Cs2RbF3 (I4/mmm) by DFT (r2SCAN) → electron mass (in the ab plane) 0.46 m_e, electron mass (along c) 0.45 m_e
tetragonal FeZn$_3$ (P4/mmm, No. 123) by DFT (r2SCAN) → energy of formation 0.0 eV per atom
triclinic C$_{21}$H$_{16}$ClNO (P$\bar{1}$, No. 2) by r2SCAN+rVV10 → electrons per atom (filled shells, C 2p) 2.8, band centre from the valence band top (filled shells, C 2p) -4.90 eV, electrons per atom (filled shells, H 1s) 0.7, band centre from the valence band top (filled shells, H 1s) -6.00 eV, electrons per atom (filled shells, O 2p) 4.6, band centre from the valence band top (filled shells, O 2p) -3.22 eV
orthorhombic IrPd$_2$Se$_2$ (Ibam, No. 72) by hybrid DFT (HSE06) → theoretical band gap 0.0 eV
ScTiPdPt (F-43m) by DFT (r2SCAN) → electrons per atom (filled shells, Sc 3d) 1.8, band centre from the Fermi level (filled shells, Sc 3d) -3.03 eV, electrons per atom (filled shells, Ti 3d) 2.8, band centre from the Fermi level (filled shells, Ti 3d) -2.22 eV, electrons per atom (filled shells, Pd 4d) 9.3, band centre from the Fermi level (filled shells, Pd 4d) -3.79 eV
hexagonal Co$_2$LaSi (P6$_3$/mmc, No. 194) by DFT (r2SCAN) → electrons per atom (filled shells, Si 3p) 3.2, band centre from the Fermi level (filled shells, Si 3p) -3.58 eV
orthorhombic AgNiO$_4$Pt (Imma, No. 74) by r2SCAN+U → magnetisation 0.14 T, spin polarisation at Fermi level 100 %
hexagonal AuNTi$_2$ (P6$_3$/mmc, No. 194) by DFT (r2SCAN) → interband ε2 (3 eV) 13, interband ε2 (5 eV) 8.6
monoclinic CuGaLa (C2/m, No. 12) by DFT (r2SCAN) → plasma frequency 3.33 eV, rms Fermi velocity 3.88 ×10⁵ m/s, resistivity times mean free path 19.0 ×10⁻¹⁶ Ω m², lowest plasma frequency 2.88 eV, highest plasma frequency 3.60 eV, resistivity times mean free path along best axis 16.0 ×10⁻¹⁶ Ω m²
RuB4 (Pmmn) by DFT (r2SCAN) → theoretical band gap 0.0 eV
tetragonal AlBaIn$_2$Zn (I$\bar{4}$m2, No. 119) by DFT (r2SCAN) → width of hyperbolic range 0.00 eV, mean interband ε2 from 800 to 2500 nm 21
monoclinic perovskite BiMnO$_3$ (C2/c, No. 15) by r2SCAN+U → mean Bader charge (Bi) 1.93 e, mean Bader charge (Mn) 1.82 e, mean Bader charge (O) -1.25 e
monoclinic PtTa$_2$Te$_6$ (C2/m, No. 12) by r2SCAN+rVV10 → reflectance (450 nm) 39 %, reflectance (550 nm) 39 %, reflectance (633 nm) 42 %, reflectance (650 nm) 42 %
Ta2FeCoIr2Zn2 (P-4m2) by DFT (r2SCAN) → resistivity times mean free path along worst axis 22.4 ×10⁻¹⁶ Ω m²
La4RhPtBr2 (P2/m) by r2SCAN+rVV10 → mean Bader charge (La) 1.44 e, mean Bader charge (Rh) -1.94 e, mean Bader charge (Pt) -2.08 e, mean Bader charge (Br) -0.86 e
tetragonal In$_2$Pt$_9$Ta (P4/mmm, No. 123) by DFT (r2SCAN) → interband ε2 (0.5 eV) 22, interband ε2 (0.75 eV) 31, interband ε2 (1 eV) 33, interband ε2 (1.25 eV) 33, interband ε2 (1.5 eV) 40, interband ε2 (2 eV) 40
TaNbSi2Sb2 (P4mm) by DFT (r2SCAN) → energy of formation -0.4 eV per atom
triclinic F$_5$Fe$_4$O$_3$ (P$\bar{1}$, No. 2) by r2SCAN+U → energy of formation -2.2 eV per atom
TiCoRhPt (Pmmm) by DFT (r2SCAN) → bulk modulus 221 GPa
rhombohedral Cs$_4$ScSe$_8$Y$_3$ (R$\bar{3}$m, No. 166) by r2SCAN+rVV10 → energy of formation -2.0 eV per atom
ScTi5Fe6 (Immm) by DFT (r2SCAN) → states at the Fermi level 0.21 per eV per atom
orthorhombic Cu$_4$Ge$_2$Sc$_3$Si$_2$ (Immm, No. 71) by DFT (r2SCAN) → mean interband ε2 from 800 to 2500 nm 22
trigonal Ag$_3$MgSc$_2$ (P$\bar{3}$m1, No. 164) by DFT (r2SCAN) → reflectance (450 nm) 43 %, reflectance (550 nm) 44 %, reflectance (633 nm) 52 %, reflectance (650 nm) 55 %
hexagonal AcCsO$_2$ (P6$_3$/mmc, No. 194) by r2SCAN+SOC → valence spin splitting 0.00 meV, valence spin splitting coefficient α 0.00 eV Å, conduction spin splitting 0.00 meV, conduction spin splitting coefficient α 0.00 eV Å